DFT results

r2SCAN+rVV10 predicts that SrTiSb2 (R-3m) has a volume per atom of 28.0 Å3/atom. r2SCAN gives Dy5Pd2In4 (Pbam) a volume per atom of 24.1 Å3/atom. r2SCAN predicts that La7Pt2Ag (P4/mbm) has a volume per atom of 31.4 Å3/atom. r2SCAN+rVV10 gives Cs2AgMnSe4 (Fddd) a volume per atom of 32.0 Å3/atom. r2SCAN+rVV10 predicts that Rb3Tb2DyTe6 (C2/m) has a volume per atom of 36.8 Å3/atom. r2SCAN+rVV10 gives (NH4)2MoO4 (C2/m) a volume per atom of 9.3 Å3/atom. r2SCAN+rVV10 gives MgI2·2H2O (C2/m) a volume per atom of 17.2 Å3/atom. r2SCAN+rVV10 gives SrH2Cl2 (C2/m) a volume per atom of 23.4 Å3/atom. r2SCAN predicts that Ba2Zn2GeSi (P-6m2) has a volume per atom of 27.3 Å3/atom. r2SCAN predicts that Y4GaSi3 (Pmm2) has a volume per atom of 22.3 Å3/atom. r2SCAN predicts that K3PuO4 (Cmmm) has a volume per atom of 17.6 Å3/atom. r2SCAN gives Zr8Co2RhCu (C222) a volume per atom of 19.0 Å3/atom. r2SCAN+rVV10 gives C14H12N4O4 (P-1) a volume per atom of 9.6 Å3/atom. r2SCAN gives CaYMg2Au4 (P4/mmm) a volume per atom of 20.6 Å3/atom. r2SCAN+rVV10 predicts that C17H13BrO2Se (P-1) has a volume per atom of 10.3 Å3/atom. r2SCAN predicts that K4Ta2O7 (C2/m) has a volume per atom of 19.6 Å3/atom.